With hybrid DFT (HSE06), we obtain for chalcopyrite zinc tin antimonide an E_f of -0.12 eV/atom.

Calculations on Ba2Ca2Mg3Cd in Fmmm (1 + 1 superlattice) with mBEEF (remark: doubtful: it includes the strain energy of another functional's geometry) yield an E_f of -0.08 eV/atom.